Calculated properties

V4CrFe (P4/mmm), +2% biaxial strain in the (001) plane
functional: HSE
density of states within about 0.2 eV of the Fermi level: 0.456 states/eV per atom
energy relative to the unstrained cell: 13.59 meV/atom
mean in-plane stress, positive in tension: 8.736 GPa

GaSb2BAs4 (P3m1), in the unit cell of GaAl2BAs4
functional: GGA-PBEsol
remark: without LO-TO splitting
highest zone-center phonon frequency: 587 cm⁻¹